Simulation summary

| Crystal | Space group | Functional | Bulk modulus [GPa] |
|---|---|---|---|
| LiNiSi2Y | #119 | MACE-MPA-0 (machine-learned potential) | 99 |
| AuGaN2Zr4 | #187 | PBEsol | 164 |
| TiNb | Pm-3m | r2SCAN | 140 |
| Ga2HfMg | #123 | PBEsol | 96 |
| MnAlSn | I4mm | r2SCAN | 140 |
| Ca2H5Ir | #107 | MACE-MPA-0 (machine-learned potential) | 56 |
| Mo3Sn | P4/mmm | r2SCAN | 223 |
| CuMg4Rh3 | #166 | PBEsol | 115 |